Simulation summary

| compound | case | functional | remark | result |
|---|---|---|---|---|
| hydroxylated (101) face of α-cristobalite (SiO2) bearing 4.9 Q³ silanols per nm² | etch step (*O)3Hf(OH) + HCl(g) → (*O)3HfCl + H2O(g) (HCl replacing OH; Hf in place of the reacting Si atom), computational cell spanning 1.63 nm² in the surface plane | r2SCAN+rVV10 | the saddle covers only a later part of the step; charges from the smooth valence density | Bader effective charge of the reacting Hf atom at the reaction's saddle point 2.56 e; Bader effective charge of the reacting O atom at the reaction's saddle point -1.33 e; Bader effective charge of the reacting Cl atom at the reaction's saddle point -0.67 e; Bader effective charge of the reacting H atom at the reaction's saddle point 0.67 e |
| amorphous HfO2 surface with an OH density of 6.7 nm⁻² | reaction MoCl5 → MoCl4* + Cl* at a full inhibitor layer of (dimethylamino)trimethylsilane (bound by SiMe3(NMe2) + H* → SiC3H9* + C2H7N; 2.5 per nm²), less one molecule per cell,, cell footprint 1.19 nm² | r2SCAN+rVV10 | one patch of a glass that a learned potential made | atoms-in-molecules (AIM) charge of the reacting Hf atom at the transition state 2.70 e; atoms-in-molecules (AIM) charge of the reacting O atom at the transition state -1.20 e; atoms-in-molecules (AIM) charge of the reacting Mo atom at the transition state 2.10 e; atoms-in-molecules (AIM) charge of the reacting Cl atom at the transition state -0.74 e |